With r2SCAN, we obtain for Y2Ni8Zn9 in R-3m a magnetic moment per atom of 0.00 Bohr magnetons per atom.
With r2SCAN+U+rVV10, we obtain for 4H-strontium manganite in P6_3/mmc a ρ of 5.49 g cm⁻³ and a ΔE vs. competing phases of -48 meV atom⁻¹.